[HSE06] monoclinic BaAs3 (space group No. 12), (001)-plane biaxial strain: +0.8%: energy relative to the unstrained structure = 0.871 meV per atom, average in-plane stress (tensile positive) = 0.634 GPa
[r2SCAN] Au3NbTe4 (space group P-43m), -3% biaxial strain in the (110) plane, other dimensions held: energy relative to the unstrained structure = 13.78 meV per atom, average in-plane stress (tensile positive) = -2.526 GPa
[PBEsol] tetragonal FrRb2TaO4 (space group No. 121), (001)-plane biaxial strain: -1%: energy relative to the unstrained structure = 0.532 meV per atom, average in-plane stress (tensile positive) = -0.349 GPa
[r2SCAN+rVV10] trigonal W4Se5Te3 (space group No. 156), uniaxially strained by +1% along [1-100]: energy relative to the unstrained structure = 1.167 meV per atom, uniaxial tensile stress (negative in compression) = 1.659 GPa
[r2SCAN] CuAu-ordered GaAlN2, sheared by +2.25% between the [100] and [001] axes: energy relative to the unstrained structure = 3.030 meV per atom, tangential stress = 3.949 GPa
[r2SCAN] kesterite-type Cu2ZnGeTe4, (001)-plane biaxial strain: -0.5%: energy relative to the unstrained structure = 0.319 meV per atom, average in-plane stress (tensile positive) = -0.376 GPa
[r2SCANh] SrOs2O6 (space group P-31m), +0.5% biaxial strain in the (0001) plane: energy relative to the unstrained structure = 0.594 meV per atom, average in-plane stress (tensile positive) = 1.405 GPa
[PBEsol] monoclinic Ca4H6BrCl (space group No. 12), (010)-plane biaxial strain: +0.75%: energy relative to the unstrained structure = 0.443 meV per atom, average in-plane stress (tensile positive) = 0.666 GPa
[PET-MAD-S 1.6 (machine-learned potential)] trigonal InAlN2 (space group No. 156), (11-20)-plane biaxial strain: -1%: energy relative to the unstrained structure = 2.612 meV per atom, average in-plane stress (tensile positive) = -3.298 GPa
[PET-OMat-S+D3(BJ) (machine-learned potential)] cubic GaAl3As4 (space group No. 215), (001)-plane biaxial strain: +1.5%: energy relative to the unstrained structure = 3.346 meV per atom, average in-plane stress (tensile positive) = 1.547 GPa
[PBEsol] MgCdZn2S4 (space group I-42m), +1.5% uniaxial strain along [110], other dimensions held: energy relative to the unstrained structure = 1.590 meV per atom, uniaxial tensile stress (negative in compression) = 1.580 GPa
[r2SCAN+SOC] monoclinic KRbLaYTe4 (space group No. 10), (001)-plane biaxial strain: -0.8%: energy relative to the unstrained structure = 0.884 meV per atom, average in-plane stress (tensile positive) = -0.461 GPa
[MACE-MPA-0 (machine-learned potential)] cubic CrGe (space group No. 198), (001)-plane biaxial strain: +1%: energy relative to the unstrained structure = 2.315 meV per atom, average in-plane stress (tensile positive) = 2.669 GPa
[rMS-RPBEl] zinc-blende InP (space group F-43m), +1.2% shear strain between [110] and [001]: energy relative to the unstrained structure = 0.523 meV per atom, tangential stress = 0.531 GPa
[PBEsol] rock-salt CaO (space group No. 225), sheared by +3.6% between the [110] and [001] axes: energy relative to the unstrained structure = 4.239 meV per atom, tangential stress = 2.787 GPa
[WC] orthorhombic Y2SSe2 (space group No. 71), (100)-plane biaxial strain: -1.5%: energy relative to the unstrained structure = 5.452 meV per atom, average in-plane stress (tensile positive) = -2.057 GPa
[r2SCAN] zinc-blende AlP, biaxially strained by +1% in the (110) plane, cell otherwise fixed: energy relative to the unstrained structure = 2.763 meV per atom, average in-plane stress (tensile positive) = 2.137 GPa
[PET-OMat-S (machine-learned potential)] Ni7Ge (space group Fm-3m), +1.2% biaxial strain in the (001) plane: energy relative to the unstrained structure = 1.796 meV per atom, average in-plane stress (tensile positive) = 2.094 GPa
[PBEsol] orthorhombic B5N3PAs (space group No. 44), sheared by +1.5% between the [001] and [100] axes: energy relative to the unstrained structure = 1.413 meV per atom, tangential stress = 3.661 GPa
[PET-OMAD-S (machine-learned potential)] L10 AuCu (space group No. 123), uniaxial strain ∥ [100]: +2%, transverse dimensions constant: energy relative to the unstrained structure = 3.255 meV per atom, uniaxial tensile stress (negative in compression) = 3.518 GPa
[rVV10] gamma-GaSe (space group R3m), +2% uniaxial strain along [1-100], other dimensions held: energy relative to the unstrained structure = 2.677 meV per atom, uniaxial tensile stress (negative in compression) = 1.643 GPa
[PBEsol] K2CuIrH6 (space group P-3m1), +1% biaxial strain in the (0001) plane: energy relative to the unstrained structure = 0.280 meV per atom, average in-plane stress (tensile positive) = 0.523 GPa
[optB86b-vdW] cubic MgY3N (space group No. 221), biaxially strained by +3% in the (001) plane, cell otherwise fixed: energy relative to the unstrained structure = 20.42 meV per atom, average in-plane stress (tensile positive) = 4.465 GPa
[r2SCAN] zinc-blende SiGe, uniaxial strain ∥ [110]: +2.25%, transverse dimensions constant: energy relative to the unstrained structure = 5.554 meV per atom, uniaxial tensile stress (negative in compression) = 3.767 GPa